tellurium, (10-11)-oriented slab, thickness ~10 Å, Se replacing the outermost Te atoms by DFT-LDA -> VBM depth below vacuum 5.1 eV
CsCl-type AlPd(110) surface, film thickness 8.7 Å by PET-OMat-S (machine-learned potential) -> γ_surf 1.1 J m-2
HfTiCN (I-4m2), substitutional bismuth on the titanium site (BiTi), 1 out of 8 by r2SCAN meta-GGA -> length of lattice vector a 4.500 Å, c-axis length 9.037 Å, ⟨dNN⟩ (dopant site, 6-fold coordination) 2.403 Å, relative change in volume per atom 3.725 %
1T-stannic sulfide, substitutional hafnium on the tin site (HfSn), -2.4% (0001) epitaxial strain, dopant fraction 1/9 by DFT-LDA (remark: doubtful: it includes the strain energy of another functional's geometry) -> substitution energy E_sub -2.8 eV
W3MoS8 (Pmm2), neutral W vacancy (site 2 of 3), 24-atom cell, from the pure elements by SCAN (remark: doubtful: it includes the strain energy of another functional's geometry) -> E_f 6.3 eV
In3Ag2NaS6 (C2/m) by PET-OMat-S (machine-learned potential) -> VRH shear modulus G 18.99 GPa, isotropic Young's modulus in the Voigt–Reuss–Hill (VRH) scheme 48.98 GPa, highest phonon frequency at q = 0 for the cell used in the calculation 277.2 cm-1, NaInS2–AgInS2 mixing energy (R-3m endmembers as reference) -0.800 meV/atom, Poisson's ratio (Voigt–Reuss–Hill average) 0.290, longitudinal wave speed cL in a polycrystal 3.541 km s⁻¹
NiTiGe (Pnma) by MACE-MPA-0+D3(BJ) (machine-learned potential) -> formation energy -0.7 eV/atom
A15 AuZr3, neutral gold on the zirconium site (AuZr), 32-atom supercell by GGA-PBEsol -> mean radial displacement of the defect's first coordination shell (positive outward) -0.014 Å, maximum host-atom displacement Δr_max 0.051 Å
In4Te2SeS (P3m1), substitutional bromine on the sulfur site (BrS), 1 out of 4 by vdW-DF-C09 -> calculated HOMO-LUMO energy gap ΔEHL 0.000 eV
Sn3SiGe4 (P3m1), substitutional gallium on the silicon site (GaSi), 1 out of 4 by r²SCAN+rVV10 -> density of electronic states g(E) within roughly 0.4 eV on either side of the Fermi level 0.114 states/eV per atom
Ga2AsSb (P3m1), substitutional zinc on the gallium site (ZnGa) (next to 3 As and 1 Sb), 1 out of 18 by MACE-MPA-0 (machine-learned potential) -> substitution energy E_sub 0.1 eV
PtFeSi4(11-20) surface (R-3m), film thickness 5.7 Å by GGA-PBE (remark: doubtful) -> calculated E_gap 0.0 eV
PdPtSi2(010) surface (Pmc21), film thickness 12.1 Å by GGA-PBE -> mean nearest-neighbour distance 2.417 Å, film thickness measured between the outermost atomic centers 10.93 Å, shortest nearest-neighbor distance 2.380 Å
tungstenite (tungsten(IV) sulfide) (P63/mmc), substitutional antimony on the sulfur site (SbS), +2.4% (0001) epitaxial strain, dopant fraction 1/16 by PBE+D3(BJ) -> length of lattice vector a 3.229 Å, c-axis length 12.22 Å, ⟨dNN⟩ (dopant site, 3-fold coordination) 2.756 Å, relative change in volume per atom 1.387 %
GeSi2(11-20) surface (P3m1), 3.9 Å thick hydrogen-passivated film by HSEsol -> VBM depth below vacuum 5.5 eV
InAl3Se4 (P1) by PET-OMat-S+D3(BJ) (machine-learned potential) -> volume 25 A^3/atom
diamond cubic elemental silicon(001) surface, 4.1 Å thick hydrogen-passivated film by GGA-PBE -> VBM depth below vacuum 5.7 eV
monoclinic gallium sesquioxide(100) surface, film thickness 11.9 Å by GGA-PBEsol -> calculated E_gap 2.2 eV; vs expt.: bulk Ga2O3 (β, C2/m): optical gap = 4.7 eV (single crystal, (100) face, UV transmission)
SrMg2Bi2 (P-3m1), (11-20) surface, 9.6 Å film by GGA-PBE -> calculated minimum direct band gap 0.688 eV
AlGaO3 (Cm), substitutional phosphorus on the oxygen site (PO) (next to 1 Al and 2 Ga), 16.7% P substitution by SCAN -> calculated HOMO-LUMO energy gap ΔEHL 0.000 eV
MgZnO2 (Cm), Ga substituting for Zn, under -1.5% of biaxial strain in the (10-10) plane ({211} on the underlying cubic axes), 1 in 9 by GGA-PBE (remark: doubtful: it includes the strain energy of another functional's geometry) -> substitution energy E_sub 0.0 eV
AlInS3 (R3c) by GGA-PBEsol -> B0 88 GPa
Nb3TaO8 (Cmmm) by MACE-MPA-0 (machine-learned potential) -> min. optical phonon freq. at Γ (imag. as negative) 42.06 cm-1
PbSbAsO6 (P312) by WC -> volume 14 A^3/atom
titanium monosilicide(10-10) surface (P63/mmc), film thickness 5.9 Å by GGA-PBEsol -> calculated E_gap 0.0 eV; vs expt.: bulk TiSi (Pnma): band gap = 0 eV (metallic, no gap)
AgAlTe2 (R-3m), (11-20) surface, 4.1 Å film by r2SCAN meta-GGA (remark: doubtful: it includes the strain energy of another functional's geometry) -> γ_surf 0.1 J m-2
Pb3Y (Pm-3m) by GGA-PBE -> avg. Fermi velocity vF 5.777 10⁵ m/s
TiMoN2 (P63/mmc), neutral Ti-on-Mo antisite, 32-atom cell by GGA-PBEsol -> density of electronic states g(E) within roughly 0.4 eV on either side of the Fermi level 0.550 states/eV per atom
WNbS4 (P-6m2), substitutional phosphorus on the sulfur site (PS) (next to 3 W), 1 out of 16 by r2SCAN meta-GGA (remark: doubtful: it includes the strain energy of another functional's geometry) -> substitution energy E_sub 1.9 eV
InGaPAs (Cm), (010) surface, 8.3 Å film by HSE06@PBE -> calculated minimum direct band gap 1.749 eV
CsCl-type HgLa (Pm-3m) by GGA-PBE (remark: doubtful) -> density of electronic states g(E) within roughly 0.4 eV on either side of the Fermi level 1.152 states/eV per atom
CoPtGeSi(110) surface (P4mm), film thickness 9.3 Å by GGA-PBEsol -> WF 5.0 eV